Calculated properties

According to r²SCAN, Ge migration along the Σ9 (221)[1-10] symmetrical tilt grain boundary in fcc Au (remark: this method missed its lab check; may depend on the cell's width) has a migration barrier of the Ge interstitial or interstitialcy (along [11-4]) of 0.78 eV.